Calculated properties

With r²SCAN, we obtain for VTaNb2N4 (P3m1) (P3m1 ordering, 9% unlike pairs) a lattice parameter along the a axis of 2.907 angstrom, a c-axis lattice parameter of 11.28 angstrom, a ρ_calc of 9.525 g/cm3 and a mean nearest-neighbor separation of 2.179 angstrom.

Calculations on InBAsSb (R3m) with r2SCAN+rVV10 yield a lattice parameter along the a axis of 3.303 angstrom, a c-axis lattice parameter of 27.28 angstrom, a ρ_calc of 6.229 g/cm3 and a mean nearest-neighbor separation of 2.284 angstrom.

Calculations on SnSi2O6 (C2) (under uniaxial strain of -2% in the [001] direction) with GGA-PBEsol yield a lattice parameter along the a axis of 9.306 angstrom, a b-axis length of 4.866 angstrom, a c-axis lattice parameter of 5.573 angstrom, a ρ_calc of 3.565 g/cm3, a mean nearest-neighbor separation of 1.661 angstrom and a shortest Si–X distance (X in the first shell) of 1.621 angstrom.

With GGA-PBEsol, we obtain for Sn2Si3Ge5 (I-4m2) a lattice parameter along the a axis of 4.070 angstrom, a c-axis lattice parameter of 28.85 angstrom, a ρ_calc of 4.758 g/cm3, a mean nearest-neighbor separation of 2.462 angstrom, a shortest Si–X distance (X in the first shell) of 2.427 angstrom and a longest center-to-vertex distance in the Si coordination polyhedron of 2.438 angstrom.

With GGA-PBEsol, we obtain for CdHgZn2Te4 (I-4) (under uniaxial strain of +0.75% in the [110] direction) a lattice parameter along the a axis of 6.320 angstrom, a c-axis lattice parameter of 12.43 angstrom, a ρ_calc of 6.381 g/cm3, a mean nearest-neighbor separation of 2.678 angstrom, a shortest Zn–X distance (X in the first shell) of 2.633 angstrom and a longest center-to-vertex distance in the Zn coordination polyhedron of 2.637 angstrom.

Calculations on VCr2AlO6 (R3) ((0001) biaxial strain, ε = +2%) with GGA-PBE (remark: not the ground state) yield a lattice parameter along the a axis of 5.084 angstrom, a c-axis lattice parameter of 13.33 angstrom, a ρ_calc of 4.641 g/cm3, a mean nearest-neighbor separation of 1.962 angstrom, a shortest Cr–X distance (X in the first shell) of 1.997 angstrom and a longest center-to-vertex distance in the Cr coordination polyhedron of 2.059 angstrom.

Calculations on Al8P7As (R3m) ((0001) biaxial strain, ε = +0.75%) with GGA-PBE yield a lattice parameter along the a axis of 3.942 angstrom, a c-axis lattice parameter of 76.39 angstrom, a ρ_calc of 2.460 g/cm3, a mean nearest-neighbor separation of 2.390 angstrom, a shortest As–X distance (X in the first shell) of 2.441 angstrom and a longest center-to-vertex distance in the As coordination polyhedron of 2.475 angstrom.

With GGA-PBE, we obtain for NaCl-type LaS a lattice parameter along the a axis of 5.878 angstrom, a ρ_calc of 5.593 g/cm3 and a mean nearest-neighbor separation of 2.939 angstrom. When it is measured, a = 5.854 Å (cubic) and the density is 5.61 g/cm³ (cubic, 298 K).

Calculations on Re5FeSn2 (Amm2) (P = 15 GPa) with GGA-PBEsol yield a lattice parameter along the a axis of 4.438 angstrom, a b-axis length of 5.265 angstrom, a c-axis lattice parameter of 10.07 angstrom, a ρ_calc of 17.28 g/cm3, a mean nearest-neighbor separation of 2.561 angstrom and a mean Re-site bond distance (CN = 12) of 2.755 angstrom.

Calculations on CaCeZr2O7 (Imma) ((100) biaxial strain, ε = -1.5%) with GGA-PBE yield a lattice parameter along the a axis of 7.528 angstrom, a b-axis length of 7.486 angstrom, a c-axis lattice parameter of 10.48 angstrom, a ρ_calc of 5.339 g/cm3, a mean nearest-neighbor separation of 2.127 angstrom and a shortest Ce–X distance (X in the first shell) of 2.213 angstrom.

Calculations on Ta2VMn (P2/m) with GGA-PBE yield a lattice parameter along the a axis of 2.830 angstrom, a b-axis length of 4.204 angstrom, a c-axis lattice parameter of 5.217 angstrom, a ρ_calc of 12.71 g/cm3, a mean nearest-neighbor separation of 2.626 angstrom and an angle between the a and c axes of the conventional cell of 100.2 deg.

With PBE+U, we obtain for Ca2CuVF10 (P-1) a lattice parameter along the a axis of 5.639 angstrom, a b-axis length of 5.650 angstrom and a c-axis lattice parameter of 8.173 angstrom.

With r²SCAN, we obtain for ilmenite-type MnGeO3 (R-3) (at 20 GPa) a lattice parameter along the a axis of 4.902 angstrom, a c-axis lattice parameter of 13.78 angstrom, a ρ_calc of 6.102 g/cm3, a mean nearest-neighbor separation of 1.871 angstrom, a shortest Mn–X distance (X in the first shell) of 2.020 angstrom and a longest center-to-vertex distance in the Mn coordination polyhedron of 2.224 angstrom. As measured, MnGeO3 (ilmenite, R-3) at ambient pressure has a = 5.015, c = 14.331 Å. As measured, MnGeO3 (orthopyroxene, Pbca) at ambient pressure has a density of 4.777 g/cm³ (calculated from lattice constants, X-ray diffraction).

Calculations on Ti2W2AlC3 (P3m1) (under uniaxial strain of -1% in the [0001] direction) with r²SCAN yield a lattice parameter along the a axis of 3.054 angstrom, a c-axis lattice parameter of 23.48 angstrom, a ρ_calc of 9.217 g/cm3, a mean nearest-neighbor separation of 2.207 angstrom, a shortest C–X distance (X in the first shell) of 2.072 angstrom and a longest center-to-vertex distance in the C coordination polyhedron of 2.219 angstrom.

Calculations on CsRbMnF6 (F-43m) with GGA-PBEsol yield a lattice parameter along the a axis of 8.691 angstrom, a ρ_calc of 3.919 g/cm3 and a mean nearest-neighbor separation of 2.101 angstrom.

Calculations on MgPbO2 (Amm2) (-0.5% biaxial strain in the (010) plane) with GGA-PBEsol yield a lattice parameter along the a axis of 3.058 angstrom, a b-axis length of 3.066 angstrom, a c-axis lattice parameter of 11.96 angstrom, a ρ_calc of 7.805 g/cm3, a mean nearest-neighbor separation of 2.145 angstrom and a shortest O–X distance (X in the first shell) of 2.005 angstrom.